Computed values

1. amorphous Ga-Zn mixed oxide with a molar Ga-to-Zn ratio of 1:5, Zn atom (bonded to 4 O at 1.94 to 2.13 Å) (the higher in coupling of 2 such), non-defective cell, melt-quench realization 3: LAK on r²SCAN geometries (remark: such values missed their lab check; a learned potential made the glass) ⁶⁷Zn quadrupole coupling constant (C_Q) 39.9 MHz
2. amorphous Ga-Zn mixed oxide with a molar Ga-to-Zn ratio of 1:2, Zn atom (bonded to 4 O at 1.85 to 2.08 Å), non-defective cell, melt-quench realization 3: r²SCAN with semicore states (remark: such values missed their lab check; a learned potential made the glass; the sign means little, as η is near 1) ⁶⁷Zn quadrupole coupling constant (C_Q) 27.5 MHz
3. amorphous In-Zn mixed oxide with a molar In-to-Zn ratio of 1:5, Zn atom (bonded to 4 O; 3.57 Å from the defect) at an O vacancy holding one H (charge -1; as H on metal; the missing O was bonded to 2 In and 1 Zn; nearest metals In at 1.7 Å, Zn at 1.8 Å, In at 2.6 Å, Zn at 2.8 Å and In at 3.0 Å): LAK on r²SCAN geometries (remark: such values missed their lab check; a learned potential made the glass; it may ionize in a larger cell; metals trap two of the electrons, and in HSE06 such forms are almost never as stable as charge +1) ⁶⁷Zn quadrupole coupling constant (C_Q) 12.8 MHz
4. amorphous Ga-Zn mixed oxide with a molar Ga-to-Zn ratio of 1:1, Zn atom (neighbours O at 1.93, 2.04, 2.13 and 2.45 Å; H at 1.68 Å; nearest metal Ga at 2.86 Å; 1.68 Å from the defect) at interstitial H (charge -1; as H on metal; nearest metals Zn at 1.7 Å, Ga at 1.8 Å, Zn at 3.1 Å, Zn at 3.2 Å and Ga at 3.2 Å): LAK on r²SCAN geometries (remark: such values missed their lab check; a learned potential made the glass; usually not the lowest form at this charge) ⁶⁷Zn quadrupole coupling constant (C_Q) -22.3 MHz, EFG asymmetry parameter η 0.71